Ir_Ti in C49-TiSi2(021) (Si termination, site depth 4.5 Å), a<c<b cell choice
functional: r2SCAN+rVV10 on rescaled rev-vdW-DF2 geometries
remark: the same calculation in rev-vdW-DF2 missed its lab check on pure metals; the real surface would probably be partly covered by its own adatoms
ΔE_sub (Ir from Ir(s), Ti to Ti(s)): 2.33 eV